| formula | space group | case | method | remark | result |
|---|---|---|---|---|---|
| In3PAs2 | Pm | Fe substituting for In (site 3 of 6), 8.33% Fe | DFT-r2SCAN | - | theoretical energy of the lowest unoccupied state relative to the highest occupied state 0.075 eV |
| rock-salt SnSe | - | Cr-for-Sn substitution, 1 in 16 | DFT-HSE06 | doubtful: the moment doesn't fit the electron count, so bands are partly filled on this k-mesh | theoretical energy of the lowest unoccupied state relative to the highest occupied state 0.000 eV; net spin magnetisation per cell 4.5 μ_B; maximum spin magnetic moment on a single atom 4.138 μ_B |
| Cd7SnS2Se6 | P1 | - | vdW-DF2 | - | theoretical energy of the lowest unoccupied state relative to the highest occupied state 0.000 eV |
| InGaZnO4 | R3m | Rh-for-Zn substitution, 1 in 7 | DFT-HSE06 | - | theoretical energy of the lowest unoccupied state relative to the highest occupied state 0.336 eV; maximum spin magnetic moment on a single atom 0.809 μ_B |
| Hg5ZnSeTe5 | P1 | - | DFT-r2SCAN | - | theoretical energy of the lowest unoccupied state relative to the highest occupied state 0.000 eV |
| rutile GeO2 | P42/mnm | Nb substituting for Ge, 1 in 16 | DD-r2SCANH | - | theoretical energy of the lowest unoccupied state relative to the highest occupied state 2.450 eV; net spin magnetisation per cell 1 μ_B; maximum spin magnetic moment on a single atom 0.567 μ_B |
| Hg4SSeTe2 | I-42m | neutral Te vacancy, 32-atom cell | DFT (LDA) | - | theoretical energy of the lowest unoccupied state relative to the highest occupied state 0.000 eV |
| cubic SnO2 | Pa-3 | Co-for-Sn substitution, 1 in 8 | PBEsol+U | - | theoretical energy of the lowest unoccupied state relative to the highest occupied state 0.222 eV |
| FeTi2O5 | P-1 | F-for-O substitution (next to 2 Fe and 2 Ti), 1 in 20 | CAM-B3LYP | - | theoretical energy of the lowest unoccupied state relative to the highest occupied state 3.819 eV; net spin magnetisation per cell 1 μ_B; maximum spin magnetic moment on a single atom 3.539 μ_B |
| TiSnS2Se2 | P3m1 | neutral S vacancy (site 3 of 4), 48-atom cell | HSE06+D3(BJ) | - | theoretical energy of the lowest unoccupied state relative to the highest occupied state 0.000 eV |
| V2Pt2S3Se5 | Cm | Cl substituting for S (site 2 of 3), 1 in 6 | r2SCAN+rVV10 | - | theoretical energy of the lowest unoccupied state relative to the highest occupied state 0.042 eV |
| Hg6SeTe5 | Pm | neutral Te vacancy (site 1 of 5), 24-atom cell | DFT-PBEsol | - | theoretical energy of the lowest unoccupied state relative to the highest occupied state 0.000 eV |
| KH3Cu2Se2O10 | C2/m | neutral Cu vacancy, 36-atom cell | DFT-HSE06 | - | theoretical energy of the lowest unoccupied state relative to the highest occupied state 1.480 eV; net spin magnetisation per cell 1 μ_B; maximum spin magnetic moment on a single atom 0.793 μ_B |
| Sr3Bi2 | P-3m1 | Ge-for-Bi substitution, 1 in 12 | r2SCAN0 | - | theoretical energy of the lowest unoccupied state relative to the highest occupied state 1.114 eV; net spin magnetisation per cell 1 μ_B; maximum spin magnetic moment on a single atom 0.452 μ_B |
| Pb4SnZnTe6 | P1 | neutral Te vacancy (next to 3 Pb, 2 Sn and 1 Zn), 36-atom cell | DFT-PBEsol | - | theoretical energy of the lowest unoccupied state relative to the highest occupied state 0.000 eV |
| Cd5S3Te2 | Cm | As-for-S substitution (site 2 of 3), 1 in 9 | HISS | - | theoretical energy of the lowest unoccupied state relative to the highest occupied state 0.000 eV |